formula & space group & case & theory & result \\
\hline
Cd4HgS3Se2 & Imm2 & - & r²SCAN & softest optical mode frequency at q = 0 (negative if unstable) 25.27 cm^-1; average κ$_L$ at 300 K 1.971 W/(m K); direction-averaged lattice contribution to the thermal conductivity at 300 K with every element isotopically pure 1.987 W/(m K) \\
rhombohedral Ti$_2$GeO & R3m, No. 160 & - & r²SCAN & softest optical mode frequency at q = 0 (negative if unstable) 103.7 cm^-1 \\
trigonal Sn$_5$Ge$_4$Si$_3$ & P3m1, No. 156 & - & GFN1-xTB (tight binding) & softest optical mode frequency at q = 0 (negative if unstable) 15.34 cm^-1 \\
tetragonal Zn$_3$SSe$_2$ & I-4m2, No. 119 & - & LDA & softest optical mode frequency at q = 0 (negative if unstable) 65.25 cm^-1 \\
K2Ag2SeTe & P-6m2 & - & AM05 & softest optical mode frequency at q = 0 (negative if unstable) 39.31 cm^-1 \\
trigonal V$_2$Fe & P-3m1, No. 164 & at 5 GPa & MACE-MPA-0 (machine-learned potential) & softest optical mode frequency at q = 0 (negative if unstable) 196.6 cm^-1 \\
trigonal LiZrSe$_2$ & P-3m1, No. 164 & +1.5% uniaxial strain along [0001], other dimensions held & MACE-MPA-0 (machine-learned potential) & softest optical mode frequency at q = 0 (negative if unstable) 125.2 cm^-1 \\
tetragonal In$_5$PAs$_4$ & I-4m2, No. 119 & - & LDA & softest optical mode frequency at q = 0 (negative if unstable) 43.59 cm^-1 \\